[r2SCAN with half a core hole] amorphous InGaZnO_x (In/Ga/Zn molar ratio 2/1/2), O atom (of a hydroxyl; neighbours Zn at 2.11 Å (which has 4 O), In at 2.28 Å (5 O), In at 2.48 Å (5 O); H at 0.982 Å; 0.98 Å from the defect) at interstitial H (charge +1; as a hydroxyl; nearest metals In at 2.5 Å, Zn at 2.7 Å, In at 2.8 Å, Ga at 2.9 Å and In at 3.1 Å), 1 eV broadening, energy scale calibrated to ZnO's measured peak (remark: not checked against measurements; a learned potential made the glass): O K-edge absorption cross section at the 1st of 5 peaks = 0.82 Mb, absolute height of the 2nd of 5 peaks in the oxygen K-edge absorption spectrum = 0.88 Mb, O K-edge NEXAFS cross section at the 3rd of 5 maxima = 1.34 Mb, peak absorption cross section σ_peak at the oxygen K edge (4th peak out of 5) = 0.55 Mb, peak absorption cross section σ_peak at the oxygen K edge (5th peak out of 5) = 0.48 Mb
[ωB97M-V/SMD//B3LYP-D4 with 12 explicit outer waters] the aqueous equilibrium [Fe(H2O)6]³⁺ + CO3²⁻ ⇌ [Fe(HCO3)(OH)(H2O)4]⁺ + H2O, ligand, in any protonation state: carbonate (remark: this method missed its lab check; the method's mean absolute error on like measurements is 1.8 log units): binding constant expressed as log10 K at 25 °C = 11.4, standard Gibbs free energy of reaction at 25 °C = -65.3 kJ/mol
[ωB97M-V//ωB97X-D3(BJ)] gaseous MoS, name: molybdenum monosulfide: spin multiplicity of the lowest electronic state = 5
[HSE06 + Boltzmann transport with a constant mean free path] LiIrGa2 (Fm-3m), r2SCAN structure (remark: the same calculation in r2SCAN missed its lab check): ordinary low-field Hall coefficient R_H at 295 K (negative for electrons) = 0.578 ×10⁻¹⁰ m³/C
[PBEsol on rescaled r2SCAN geometries] TaP (I41md, no. 109), freestanding (001) thin film (t = 1.14 nm), 8 atomic layers, unlike faces with the top one Ta-terminated, 300 K, current along the more conductive in-plane <100> axis (remark: not checked against measurements; functionals differ widely on its moments): Sharvin conductance per unit width with E_F shifted by -0.2 eV = 9.30 G₀/nm, Sharvin conductance per unit width with E_F shifted by -0.1 eV = 10.4 G₀/nm, Sharvin conductance per unit width with E_F shifted by +0.1 eV = 9.28 G₀/nm, Sharvin conductance per unit width with E_F shifted by +0.2 eV = 7.54 G₀/nm
[r2SCAN+rVV10] pyridine adsorbed on fluorinated β-Ga2O3(010), with 2.9 terminal F and 8.7 bridging F per nm², coverage 0.73 per nm², intact (remark: the surface is metastable, as it has a lower form): distortion energy of the surface on adsorption = 0.70 eV, adsorbate deformation energy = 0.04 eV, interaction energy of the deformed adsorbate and surface = -2.90 eV, non-local van der Waals contribution to the adsorption energy = -0.31 eV
[r2SCAN ΔSCF on HSE06 geometries] bilayer of a-Al2O3 on top of a-InGa3Zn2O8, Zn atom (bonded to 3 O at 1.92 to 2.12 Å and 1 Cl at 2.36 Å; bonded to the added Cl; 0.2 Å into the amorphous InGa3Zn2O8 from the interface) at an O vacancy with added Cl (charge +1; 0.8 Å into the amorphous InGa3Zn2O8 from the interface) in a stack (remark: atoms' shifts narrowly missed their lab check; one small model of the interface): Zn 2p core-level shift with respect to the mean binding energy in the interior of a-InGa3Zn2O8 without the defect = 1.29 eV
[HSE06//r2SCAN+rVV10] hydroxylated (0001) surface of wurtzite ZnO with 5.6 nm⁻² bridging OH, after Br-for-OH exchange of 1.8 nm⁻², 1.08 nm² cell (remark: a rebuilt layer, which a real surface needn't reach; the polar slab has an unscreened field): VBM of the upper half of the slab vs. vacuum = -6.55 eV, lowest unoccupied eigenvalue of the upper half of the slab, aligned to the vacuum level = -3.61 eV
[one-shot HSE06 on r2SCAN+rVV10 orbitals and geometries] freestanding Hf0.5Zr0.5O2 membrane with (011) faces and 8 cation layers, derived from the monoclinic P21/c polymorph, Hf and Zr in alternate planes, with 4 H2O taken up on each face per 38 Å² cell (remark: not checked against measurements; some molecules are loosely bound and turn easily; sensitive to the arrangement of H): change in ionization potential relative to the bare film (from the bulk VBM, averaged over both surfaces) = -1.03 eV
[CCSD(T)//PBE0-D3(BJ)] gas-phase reaction PCl2(OtBu) → PCl2 + OtBu (remark: not checked against measurements): bond dissociation energy at 298 K (as an enthalpy) = 361.6 kJ/mol
[ωB97M-V//r2SCAN+rVV10] amorphous SiO2 with 4.1 OH per nm², reaction O-H* + Ru(EtCp)2 → O-Ru(EtCp)* + EtCpH (Ru(EtCp)2 = bis(ethylcyclopentadienyl)ruthenium) at a full inhibitor layer of pivalic acid (bound by tBuCOOH + OH* → C5H9O2* + H2O; 2.8 per nm²), less one molecule per cell,, 1.45 nm² cell (remark: not checked against measurements; one patch of a glass that a learned potential made; the slab has a lower form): energy of the adsorbed products relative to the separated reactants = 0.56 eV
[PBE0-D4//rev-vdW-DF2] solid Al2(C5H12N2)(Me)4, molecular crystal, space group P2/c, 2 formula units per primitive cell (remark: the same calculation in rev-vdW-DF2 missed its lab check on differences between like compounds; melting and decomposition are ignored; this method overstates metal-organics' vapor pressures, on average over tenfold): common logarithm of the equilibrium vapor pressure in Pa at 25 °C = 0.4, common logarithm of the equilibrium vapor pressure in Pa at 50 °C = 1.6, common logarithm of the equilibrium vapor pressure in Pa at 100 °C = 3.6, common logarithm of the equilibrium vapor pressure in Pa at 150 °C = 5.0, solid–vapour equilibrium temperature at 1 Torr = 334 K
[PBE0-D3(BJ)//ωB97X-D3(BJ)] gas-phase dissociative electron attachment e⁻ + SeCl(OEt) → SeCl + OEt⁻ (remark: not checked against measurements): 0 K thermochemical limit for the reaction = 0.73 eV
[CCSD(T)//ωB97X-D3(BJ)] reaction AlF(OH)(g) + e⁻ → Al(OH)⁺(g) + F(g) + 2e⁻ (remark: not checked against measurements): 0 K thermochemical limit for the reaction = 13.60 eV
[DFT (PBEsol)] NiAl (Pm-3m, no. 221), step running parallel to [011] on Al-terminated (100) terraces, unreconstructed, one layer high, from the vicinal (3 -1 1) surface with terraces 6.1 Å wide, second lowest-energy edge termination in PBEsol at midway chemical potentials, whose least coordinated atom is Al with 6 neighbours, stoichiometric, for the Al atom with 10 neighbours within 2.98 Å: z − z_bulk (z along the outward normal of the vicinal surface) = 0.11 Å, mean bond strain with respect to the bulk crystal = 1.2 %
[optB88-vdW//rev-vdW-DF2] dissociation of an adsorbed C6 chain into CCCC* and C2* on the Al/Sc-terminated Al3Sc(111) surface, chain-C6: a chain of bare carbon atoms (remark: not checked against measurements; the surface itself rearranges): reaction energy E_rxn, non-interacting separate adsorbates = -0.12 eV
[r2SCAN+rVV10] MoF6 precursor or reactant on an unpassivated monoclinic WO3(001) surface, coverage 0.92 per nm², intact (remark: not checked against measurements): electronic adsorption energy ΔE_ads, exothermic negative = -0.70 eV
[r2SCAN meta-GGA] Σ15 (5-12)[11-2] symmetric tilt grain boundary in rock-salt MgO (remark: from thin grains and few k-points, so it can be tenths of an eV off): E_HOMO − E_VBM,bulk = 0.14 eV, lowest unoccupied level relative to the bulk CBM = -1.66 eV
[ωB97M-V//r2SCAN+rVV10] amorphous HfO2 film surface carrying 6.7 fluorine atoms per nm², reaction Hf* + 4 F* + 2 Sn(acac)2(g) → Hf vacancy + HfF2(acac)2(g) + 2 SnF(acac)(g) at a top Hf atom (originally bonded to 5 F and 1 O), 1.19 nm² cell (remark: r2SCAN+rVV10 missed its lab check on which materials etch; one patch of a glass that a learned potential made; the surface is metastable, as it has a lower form): net reaction energy per atom removed = 3.44 eV
[DFT-LDA] perovskite compound BaTiO3, (001) film clamped to the lattice of SrMoO3, space group Cm, pseudocubic axes a ≤ b (remark: not checked against measurements): lattice parameter a = 3.919 Å, unit-cell dimension b = 3.919 Å, lattice parameter c = 3.988 Å, unit-cell volume per formula unit (V/Z) = 61.25 Å^3, avg. ∠M–X–M (X = anion linking MX₆ octahedra) = 174.8 °
[r2SCAN+rVV10] tricarbonyl(1,3-cyclohexadiene)ruthenium adsorbed on hydroxylated α-Al2O3(0001), with 15.3 bridging OH per nm², coverage 0.73 per nm², intact: net atoms-in-molecules (Bader) charge on the adsorbate = 0.00 e, change in vacuum level on adsorption = 0.17 eV
[PBE0-D3(BJ) on r2SCAN+rVV10 geometries] FSG dielectric (SiOF) with [F] = 7 at.% (Si36F8O68), one Xe atom, at one cell's bottleneck, in a ring of 10 Si and 10 O atoms, centred 1.17 Å from the nearest atom of the undisturbed glass, closest contact Xe to F 2.80 Å (remark: not checked against measurements; the glass is a bond-switching model): E_a for permeation (highest transition state on the easiest route through the glass vs. the free gas) = 1.96 eV, E_a for diffusion (highest transition state on the easiest route through the glass vs. the most stable site) = 2.25 eV
[RPBE//rev-vdW-DF2] HfSi (Pnma), (201) surface, outer planes as cut: HfSi/Hf/Hf/HfSi at depths of 0.0/0.6/0.7/1.3 Å, axes: 6.9 × 3.8 × 5.2 Å (remark: not checked against measurements): work function Φ = 3.9 eV
[ωB97M-V/C-PCM//B3LYP-D4] aqueous reaction H2O + H4O4Si2 (SMILES O[Si]1(O)O[SiH2]O1) → Si(OH)3(OSiH2OH), undissociated molecules at 1 mol/L in pure water, no explicit solvent (remark: checked against only a few measurements): Δ_rG(25 °C) = -86.4 kJ/mol